| formula | space group | system | functional | remark | average phonon-defect relaxation rate 1/τ at 2 THz, force-constant change only [ns⁻¹] | average phonon-defect relaxation rate 1/τ at 3 THz, force-constant change only [ns⁻¹] | average phonon-defect relaxation rate 1/τ at 4 THz, force-constant change only [ns⁻¹] | average phonon-defect relaxation rate 1/τ at 6 THz, force-constant change only [ns⁻¹] | average phonon-defect relaxation rate 1/τ at 8 THz, force-constant change only [ns⁻¹] | average phonon-defect relaxation rate 1/τ at 12 THz, force-constant change only [ns⁻¹] |
|---|---|---|---|---|---|---|---|---|---|---|
| 3C-SiC | F-43m | interstitial N, charge +1, 2 unpaired electrons, no free-carrier scattering, 1e20 defects/cm³ | HSE06 (partly with r²SCAN force constants) + T-matrix and Boltzmann transport | the same calculation in r2SCAN missed its lab check on dopants that give free carriers; the defect's scattering is probably a little low; leaves out scattering by the defect's spin or reorientation; from a small supercell, whose images affect the defect strongly | 0.24 | 1.5 | 7.0 | 100 | 89 | 41 |